When the (10-10) AgTmSi surface in P-62m, #189 (terminated by half a layer of AgTmSi over Ag) is calculated with r²SCAN, the surface energy is 1.57 J/m2. When the (20-1) surface of Zr2TiSe6 in C2/m (ending in 3 Se over Zr2Ti) is calculated with r2SCAN+rVV10, the surface energy is 0.17 J/m2.